Simulation summary

Crystal & Space group & Theory & K$_{0}$ [GPa] & experiment \\
\hline
LaCuO$_{3}$ & P2$_{1}$/c & PBEsol & 71 & - \\
Co$_{12}$CuPd$_{3}$ & P$\bar{6}$m2 & PET-OMat-S (machine-learned potential) & 175 & - \\
W$_{3}$SeS$_{5}$ & Cm & MACE-MPA-0+D3(BJ) (machine-learned potential) & 66 & - \\
KTaO3 & Pm-3m & r2SCAN & 210 & bulk modulus = 230 GPa \\
BaSrLa$_{2}$CoTe$_{2}$O$_{12}$ & R3 & MACE-MPA-0 (machine-learned potential) & 96 & - \\
PdAu$_{5}$In$_{2}$ & Pbam & PET-MAD-S 1.6 (machine-learned potential) & 107 & - \\
ordered Ba$_{0.5}$Sr$_{0.5}$Al$_{2}$O$_{4}$ & P1 & rigid-ion Morse (force field) & 66 & - \\
Ta$_{2}$VO$_{6}$ & C2/m & SevenNet-l3i5 (machine-learned potential) & 116 & - \\
TaRuCu$_{3}$Pt & R3m & r2SCAN & 232 & - \\
CoPtNiAl & R3m & MACE-MPA-0 (machine-learned potential) & 188 & - \\
CaNiSi2 & P63/mmc & PBEsol & 89 & - \\
Ag$_{2}$Cu$_{3}$Al$_{2}$ & P3m1 & PBEsol & 125 & - \\
yttrium monosilicide & P2$_{1}$/m & r2SCAN & 93 & - \\
FeCo$_{4}$Ni$_{2}$ & R3m & MACE-MPA-0 (machine-learned potential) & 178 & - \\
La$_{2}$Co$_{7}$PtSi$_{2}$ & C2/m & MACE-MPA-0 (machine-learned potential) & 132 & - \\
Ca$_{2}$BiSb & R3m & PBEsol & 35 & - \\